First-principles data

We ran PBE+U on Mn3Li4O6F in C2/m, No. 12 and found that its E_f is -2.27 eV atom⁻¹.

In experiments on unstrained NiO (rock salt, Fm-3m), the ordered moment is 1.8 μB (for Ni, approximate). When NiO in Fm-3m, No. 225 (+1.6% biaxial strain parallel to (110)) is calculated with DFT-LDA (remark: not the ground state), the electronic DOS in a window of about ±0.2 eV centered on the Fermi energy is 1.015 states/eV per atom, the average vF is 3.927 10⁵ m/s and the highest spin moment of any atom is 0.000 μ_B.

When TiSiC2 in P63mc is calculated with SevenNet-0 (machine-learned potential) (remark: without LO-TO splitting), the highest optical phonon frequency at Γ is 757 cm⁻¹.

When Au2CuSn in P4mm is calculated with DFT (PBEsol), the volume per atom is 17.3 Å³/atom.